DFT results

Calculations on ordered Hf0.5Ti0.5SnO3 (R3) with HSE06 yield a computed energy gap of 2.4 eV.
Calculations on In2GeTe3 (Imm2) with r2SCAN yield a D_calc of 6.41 g/cm^3, a ΔE vs. competing phases of 128 meV/atom, an atomization energy per atom of 2.83 eV per atom and a density of states at the Fermi level of 0.31 per eV per atom.